We ran DD-RSH-CAM on a S vacancy in RbDyS2 [#166] (remark: further charges may be stable; 4f levels left out) and found that its transition level ε(+2/+1) measured from the VBM is 2.45 eV, its transition level ε(+2/+1) measured down from the CBM is 1.49 eV, its transition level ε(+1/0) measured from the VBM is 3.40 eV and its transition level ε(+1/0) measured down from the CBM is 0.55 eV.
When Ge on P's site in BeGeP2 [I-42d] is calculated with r2SCAN with HSE06 band edges, the full width at half maximum of the emission band at 300 K for electron capture at charge 0 is 0.30 eV.
We ran r2SCAN+rVV10 with HSE06 band edges on a H vacancy in C16H10Cl4O6Zn [#2] (2i position, fractional coordinates 0.5, 0.63, 0.51) and found that its no. of unpaired electrons for defect charge 0 is 1 and its no. of unpaired electrons for defect charge -1 is 0.00.
When Si vacancy in BaY2Si2O7F2 [P-1] (site 2i at 0.27 0.93 0.22) is calculated with hybrid DFT (HSE06), the transition level ε(-2/-4) measured from the VBM is 3.63 eV and the transition level ε(-2/-4) measured down from the CBM is 3.30 eV.
When K5AuP2(0001) surface [#194] (K termination above P, from the bulk band edges) is calculated with r2SCAN+rVV10, the VBM depth below vacuum is 1.85 eV.
When interstitial Zr in HfZr3O8 [P1] is calculated with r2SCAN with HSE06 band edges (remark: further charges may be stable), the no. of unpaired electrons for defect charge +4 is 0.00, the no. of unpaired electrons for defect charge +2 is 0.00, the no. of unpaired electrons for defect charge +1 is 1 and the no. of unpaired electrons for defect charge 0 is 0.00.
When interstitial O in Ca2PtSnO6 [P21/c] is calculated with r2SCAN with HSE06 band edges (remark: further charges may be stable), the transition level ε(0/-1) measured from the VBM is 2.73 eV and the transition level ε(0/-1) measured down from the CBM is 0.03 eV.
We ran DFT (r2SCAN) on a self-trapped hole in alpha-aluminum arsenate and found that its trapping energy is 0.84 eV, its E_t − E_v is 2.23 eV, its distortion energy E_dist is 1.39 eV and its hopping barrier is 0.42 eV.
We ran DFT (r2SCAN) on the (210) surface of BaCu2S2 [Pnma] (ending in S over S and Ba) and found that its outward displacement of the outermost S atoms relative to the slab centre is 0.12 Å.
We ran r2SCAN with HSE06 band edges on a Hf vacancy in ordered Hf0.875Zr0.125O2 [#2] (2i position, fractional coordinates 0.33, 0.09, 0.97) and found that its zero-phonon line energy E_ZPL for capture of an electron by the defect with charge -3 is 3.59 eV, its d_FC (electron capture, initial charge state -3) is 1.49 eV, its mean energy of the phonons coupled to electron capture by a center of charge -3 is 56 meV, its HR factor S, lower limit (e⁻ capture, charge state -3) is 26.3, its classical energy barrier to non-radiative electron capture by the defect in charge state -3 is 0.74 eV and its peak emission energy E_em for electron capture at charge -3 (if radiative) is 2.10 eV.
We ran r2SCAN with HSE06 band edges on a Mg vacancy in clinopyroxene CaMgGe2O6 (remark: further charges may be stable) and found that its transition level ε(-1/-2) measured from the VBM is 2.18 eV and its transition level ε(-1/-2) measured down from the CBM is 2.99 eV.
When B1 sodium hydride(210) surface (NaH termination above NaH, from the bulk band edges) is calculated with hybrid DFT (HSE06), the VBM depth below vacuum is 5.03 eV.
We ran r2SCAN with HSE06 band edges on H at an interstitial site in Li3DySb2 [#164] (defect formation energy minimized over growth conditions) and found that its energy of defect formation with the Fermi level at the gap centre is 1.45 eV.
We ran DFT (r2SCAN) on YCo12B6(10-11) surface [#166] (Y termination above 2 Co) and found that its electron work function is 3.56 eV.
We ran r2SCAN with HSE06 band edges on Ti vacancy in Ba4PtTi2O10 [Cmce] (in the growth that favours it most) (remark: further charges may be stable) and found that its energy of defect formation with the Fermi level at the gap centre is 1.79 eV.
We ran DFT (r2SCAN) on Ti3NbN4(110) surface [#221] (a half-occupied layer of Ti2N2 termination above TiNbN2) and found that its mean in-plane tensile surface stress is 2.7 N/m.